tetragonal Mg4In4Sn in I4/mmm, tetragonal; DFT (r2SCAN); a-axis lattice constant: 9.810 Å; unit-cell parameter c: 4.399 Å
Ba2TiSnO6 in Pmm2; DFT-PBEsol; a-axis lattice constant: 4.049 Å; unit cell dimension b: 8.051 Å; unit-cell parameter c: 4.100 Å
Zr2Si in I4/mcm, Li substituting for Zr, 1 in 16; DFT (r2SCAN); a-axis lattice constant: 6.606 Å; unit-cell parameter c: 5.307 Å; ⟨d⟩ from the doped site to its 15 NNs: 3.217 Å; ΔV_atom/V_atom: -0.491 %
rhombohedral In4Ga3As4Sb3 in R3m, rhombohedral, Te replacing As (TeAs) (next to 4 Ga), 25% Te substitution; DFT (r2SCAN); a-axis lattice constant: 4.430 Å; unit-cell parameter c: 75.13 Å; ΔV_atom/V_atom: 5.648 %
monoclinic Ag6Al in C2/m, monoclinic, Pt replacing Ag (PtAg) (next to 11 Ag and 1 Al), 1 in every 24 substituted; DFT (r2SCAN); a-axis lattice constant: 9.089 Å; unit cell dimension b: 4.119 Å; unit-cell parameter c: 6.369 Å; ⟨d⟩ from the doped site to its 12 NNs: 2.875 Å; ΔV_atom/V_atom: -0.488 %
monoclinic zinc tungsten oxide, Si replacing O (SiO) (3-fold site), 1 in every 16 substituted; hybrid DFT (HSE06); a-axis lattice constant: 4.630 Å; unit cell dimension b: 5.883 Å; unit-cell parameter c: 5.150 Å; ⟨d⟩ from the doped site to its 3 NNs: 2.187 Å; ΔV_atom/V_atom: 5.712 %
triclinic MgB4 (magnesium tetraboride) in P1, triclinic; DFT (r2SCAN); a-axis lattice constant: 7.021 Å; unit cell dimension b: 7.019 Å; unit-cell parameter c: 8.594 Å
orthorhombic RuFeP2 in Pmc21, orthorhombic; DFT-PBEsol; a-axis lattice constant: 3.046 Å; unit cell dimension b: 5.962 Å; unit-cell parameter c: 5.295 Å
rhombohedral Ge2Bi2S2Te3 in R3m, rhombohedral; r2SCAN+rVV10; a-axis lattice constant: 4.127 Å; unit-cell parameter c: 51.76 Å
orthorhombic HfTi2GeO8 in Pmm2, orthorhombic; DFT (r2SCAN); a-axis lattice constant: 3.792 Å; unit cell dimension b: 3.799 Å; unit-cell parameter c: 9.866 Å
BeCd3Te4 in I-42m, Cu substituting for Cd (site 1 of 2), 1 in 15; DFT (r2SCAN); a-axis lattice constant: 6.294 Å; unit-cell parameter c: 12.54 Å; ⟨d⟩ from the doped site to its 4 NNs: 2.629 Å; ΔV_atom/V_atom: -1.658 %
cubic TiCr2 in Fd-3m, cubic, Ag replacing Ti (AgTi), 12.5% Ag substitution; DFT (r2SCAN); a-axis lattice constant: 6.810 Å; ⟨d⟩ from the doped site to its 16 NNs: 2.874 Å; ΔV_atom/V_atom: 0.102 %